Calculated properties

zinc-blende InP [F-43m], N on P's site next to interstitial H, charge 0, spin 1/2, about C3v symmetry, nucleus: N with 1 H at 1.03 Å and 3 In at 2.23 Å, part of the defect, 3.35 Å from the atom with the most spin | DFT-HSE06 | ¹⁴N isotropic hyperfine coupling constant 55.0 MHz | dipolar hyperfine coupling T of ¹⁴N (A∥ = A_iso + 2T) 3.35 MHz | ¹⁴N nuclear quadrupole coupling constant 0.03 MHz | Voronoi spin population of the atom 0.062 electrons | site-projected net spin of s character (PAW sphere) 0.018 electrons | p-projected spin magnetization within the atom's PAW sphere 0.038 electrons
Al2O3(0001) (α phase, hydroxylated, terminal OH: 5.1 nm⁻², bridging OH: 5.1 nm⁻²), surface Al atom (bonded to 4 O, and to O of the adsorbate; 1.5 Å below the adsorbate-free surface's top heavy atom) beside intact adsorbed acetylacetone (enol), coverage 0.73 per nm² | HSE06 ΔSCF on r2SCAN+rVV10 geometries (remark: a bond of the surface opens) | XPS chemical shift of Al 2p3/2 from the substrate component 0.51 eV
rock salt AlN with Mg on 12.5% of the cation sites and Zr on 12.5% of the cation sites, stress-free, one quasi-random Al36Mg6Zr6N48 cell | HSE06 on r2SCAN+rVV10 geometries (remark: the same calculation in r2SCAN+rVV10 missed its lab check) | energy relative to the wurtzite phase 230.5 meV per formula unit
gallium arsenide, tungsten substituting for gallium, net spin 2 μB at charge +1 and 1 μB at charge 0 | DFT-HSE06 (remark: the spin is unsure) | (+/0) defect level above the top of the valence band 0.92 eV | (+/0) defect level below the bottom of the conduction band 0.43 eV
Si on Ga's site with added H near the interface of Al2O3 on GaN(0001), 0.9 Å into the GaN from interface 1, the Ga face, (0001), of GaN against Al2O3 | HISS (remark: one site in one model; the passivant doesn't stay bonded at the defect; not checked against measurements) | energy released on binding a free H atom, with the defect in charge state +1 both before and after -0.38 eV | binding energy with respect to free atomic hydrogen (positive if favorable) for a Fermi level at the GaN valence band edge 4.40 eV | H binding energy relative to the gas-phase atom (positive when bound, E_F midway between the VBM and CBM of GaN) 2.37 eV
an extra Cl atom in amorphous Ti42C17N41, in one cell, at the most stable site, with nearby atoms Ti 2.36, Ti 2.37, Ti 2.44 Å away, without zero-point energy | PBEsol on rescaled r2SCAN geometries (remark: not checked against measurements; a site's energy may be too low, if the glass itself settled; a most stable site has a host atom moved to another place, and a lower one may have been missed; a learned potential made the glass) | energy of solution per solute atom at the most favorable site with respect to gas-phase Cl2 -2.06 eV
the gas-phase protolysis RhCl3 + (CH3)3CNH2 → Rh((CH3)3CNH)Cl2 + HCl | transition-state theory with Eckart tunneling on PBE0-D3(BJ)//ωB97X-D3(BJ) (remark: the same calculation in ωB97M-V missed its lab check on rates; a ground state's spin is unsure; needs a change of spin, so may be far slower; overstated, as the saddle lies below the reactants; the pair may be trapped as a complex) | log10 of the high-pressure rate constant k_∞ (cm³ molecule⁻¹ s⁻¹) on the singlet potential energy surface at T = 100 °C -11.5 | log10 of the high-pressure rate constant k_∞ (cm³ molecule⁻¹ s⁻¹) on the singlet potential energy surface at T = 200 °C -12.3 | log10 of the high-pressure rate constant k_∞ (cm³ molecule⁻¹ s⁻¹) on the singlet potential energy surface at T = 300 °C -12.8 | log10 of the high-pressure rate constant k_∞ (cm³ molecule⁻¹ s⁻¹) on the singlet potential energy surface at T = 400 °C -13.1
surface reaction Ir(acac)(CO)2* → Ir(CH3C(O)CC(CH3)O)(CO)2* + H* on the Ir(211) surface carrying 2.2 preadsorbed Si per square nanometre, 1.82 nm² cell, acac: acetylacetonate | RPBE//rev-vdW-DF2 (remark: it binds differently on the clean surface) | transition-state energy relative to that on the clean surface, both referenced to the gas phase 0.46 eV